Calculated properties

MnPt4CoNi3 in Imm2, #44, +1% (001) biaxial strain by PBEsol+DMFT => maximum dynamically screened moment of a d shell in the paramagnetic state 3.586 μ_B, largest instantaneous d-electron local moment 3.752 μ_B